DFT results

InS (P63mc) was studied in WC (remark: doubtful: it includes the strain energy of another functional's geometry), where its E − E(Pnnm) equals 247.6 meV atom⁻¹.